Calculated properties

Q: What does DFT-r2SCAN give for a germanium-on-boron substitution in GaAl2BP4 in Pmm2 (substituted fraction x = 1/4)?
A: The lattice parameter a is 3.719 Å, the b lattice parameter is 3.769 Å, the lattice parameter c is 10.63 Å, the average distance from the impurity site to the 4 nearest atoms is 2.427 Å and the atomic volume change ΔΩ/Ω0 is 3.098 %.